Calculated properties

According to r2SCAN, an O atom (bonded to 1 Ga and 3 Zn; 2.61 Å from the defect) at an O vacancy holding one H (charge -1; as H on metal; the missing O was bonded to 1 Ga and 2 Zn; nearest metals Zn at 1.6 Å, Ga at 1.7 Å, Zn at 2.1 Å, Zn at 2.8 Å and Zn at 3.7 Å) in amorphous InGaZnO₄ with a low mass density of 5.24 g cm⁻³ (remark: such values missed their lab check; a learned potential made the glass; it may ionize in a larger cell; metals trap two of the electrons, and in HSE06 such forms are almost never as stable as charge +1) has a ¹⁷O quadrupole coupling C_Q (eQV_zz/h) of 3.53 MHz and a quadrupolar asymmetry of 0.86.